DFT results

With SG4, we obtain for a neutral selenium-on-molybdenum antisite (site 2 of 3) in Mo3TaSe7Te in No. 156 (36-atom supercell) a DOS within ~0.4 eV of EF of 0.339 states/eV per atom. With HSEsol, we obtain for the neutral strontium self-interstitial in Ni4SrSbAs2 in No. 123 (32-atom supercell) a DOS within ~0.4 eV of EF of 0.554 states/eV per atom. With r2SCAN, we obtain for a neutral beryllium-on-tungsten antisite in hexagonal Laves phase WBe2 (36-atom supercell) a DOS within ~0.4 eV of EF of 0.246 states/eV per atom. Calculations on Pd substituting for Pt (site 1 of 2) in RhPt3 in P4/mmm (under +2.4% of biaxial strain in the (001) plane, 1 in 24) with r2SCAN yield a DOS within ~0.4 eV of EF of 1.557 states/eV per atom.